Computed values

compound & symmetry & case & method & result \\
\hline
In2CTe & R3m & +2% biaxial strain in the (0001) plane, other dimensions held & MACE-MPA-0 (machine-learned potential) & softest optical mode frequency at q = 0 (negative if unstable) 45.61 cm-1 \\
Lu$_2$C$_2$O$_7$ & C2/m, #12 & - & SevenNet-l3i5 (machine-learned potential) & softest optical mode frequency at q = 0 (negative if unstable) -178.2 cm-1 \\
ordered CaCl$_{0.4}$Br$_{1.6}$ & P4/n, #85 & - & PET-MAD-S 1.6 (machine-learned potential) & softest optical mode frequency at q = 0 (negative if unstable) 33.87 cm-1 \\
BiNaS$_2$ & R-3m, #166 & - & r²SCAN & softest optical mode frequency at q = 0 (negative if unstable) 78.47 cm-1 \\
Zn2ScAl3O8 & Cm & - & MACE-MPA-0+D3(BJ) (machine-learned potential) & softest optical mode frequency at q = 0 (negative if unstable) 107.9 cm-1 \\
γ-MoC & P-6m2, #187 & under 6 GPa & PBE & softest optical mode frequency at q = 0 (negative if unstable) 538.2 cm-1 \\
ordered Hg$_{0.5}$Zn$_{0.5}$S & P3m1, #156 & ε = +3% along [11-20], all other strain components zero & Stillinger-Weber (force field) & softest optical mode frequency at q = 0 (negative if unstable) 67.53 cm-1 \\
ordered LiSrP$_{0.5}$As$_{0.5}$ & Pmm2, #25 & - & PET-MAD-S 1.6 (machine-learned potential) & softest optical mode frequency at q = 0 (negative if unstable) 73.42 cm-1 \\
Al$_4$PN$_3$ & P-43m, #215 & - & MACE-MPA-0 (machine-learned potential) & softest optical mode frequency at q = 0 (negative if unstable) 215.7 cm-1 \\
ordered Al$_{1.5}$Ga$_{0.5}$S$_3$ & R3, #146 & +0.75% uniaxial strain parallel to [0001] & PBE & softest optical mode frequency at q = 0 (negative if unstable) 106.6 cm-1; average high-frequency dielectric constant 8.039; n$_∞$ (orientational average) 2.835; linear birefringence (e-ray index minus o-ray index) 0.042 \\
SnGe2O6 & C2/c & - & PBEsol & softest optical mode frequency at q = 0 (negative if unstable) 57.15 cm-1 \\
NbAlSr$_2$O$_6$ & P4/mmm, #123 & - & PBEsol & softest optical mode frequency at q = 0 (negative if unstable) -45.92 cm-1 \\
CrB & Cmcm, #63 & +1% uniaxial strain parallel to [010] & PET-OMat-S (machine-learned potential) & softest optical mode frequency at q = 0 (negative if unstable) 279.6 cm-1 \\
CdI2-type HfS$_2$ & - & -1% uniaxial strain parallel to [11-20] & PBE+D3(BJ) & softest optical mode frequency at q = 0 (negative if unstable) 151.6 cm-1 \\
BiSbSeTe$_2$ & P2$_1$/m, #11 & +2.4% (010) biaxial strain, out-of-plane dimension fixed & SevenNet-0+D3(BJ) (machine-learned potential) & softest optical mode frequency at q = 0 (negative if unstable) 29.99 cm-1 \\
PbSnTe$_2$ & P4/nmm, #129 & - & LDA & softest optical mode frequency at q = 0 (negative if unstable) -36.01 cm-1 \\